Computed values

According to DFT (PBEsol), BaRh4Sn6 (I-42m) has a cell volume per atom of 22 Å^3/atom.